{"formula": "tetragonal In2Ni5Pd", "sg": "I4/mmm", "xc": "SevenNet-l3i5 (machine-learned potential)", "E_f [eV per atom]": -0.11}
{"formula": "tetragonal CaPt3Y2", "sg": "P4/mmm", "xc": "RPA@r2SCAN", "E_f [eV per atom]": -1.14}
{"formula": "CoNi2Ag3Al6", "sg": "Pm", "xc": "r2SCAN", "E_f [eV per atom]": -0.27}
{"formula": "trigonal MoSe6VW", "sg": "P3m1", "xc": "r2SCAN+rVV10", "E_f [eV per atom]": -0.74}
{"formula": "MoCr2AlC2", "sg": "P63/mmc", "xc": "r2SCAN", "E_f [eV per atom]": -0.12}
{"formula": "monoclinic MoS4Se2Sn2", "sg": "C2/m", "xc": "PET-OMAD-S (machine-learned potential)", "remark": "doubtful: it includes the strain energy of another functional's geometry", "E_f [eV per atom]": -0.39}
{"formula": "trigonal S2SeTeZn4", "sg": "P3m1", "xc": "PBEsol+D3", "remark": "doubtful: it includes the strain energy of another functional's geometry", "E_f [eV per atom]": -0.63}
{"formula": "Ta4Se3S5", "sg": "R3m", "xc": "PET-MAD-S 1.6 (machine-learned potential)", "remark": "doubtful: it includes the strain energy of another functional's geometry", "E_f [eV per atom]": -1.09}
{"formula": "tetragonal CuLi8", "sg": "I4/mmm", "xc": "BEEF-vdW", "E_f [eV per atom]": -0.01}
{"formula": "rhombohedral Bi2InTe4", "sg": "R3m", "case": "R3m order with 10% unlike pairs", "xc": "r2SCAN+D3(BJ)", "E_f [eV per atom]": -0.27}
{"formula": "CsAuF4", "sg": "P4/mmm", "xc": "RPA@r2SCAN", "E_f [eV per atom]": -1.56}
{"formula": "Ag4Pt4Bi", "sg": "I4/mmm", "xc": "WC", "remark": "doubtful: it includes the strain energy of another functional's geometry", "E_f [eV per atom]": 0.06}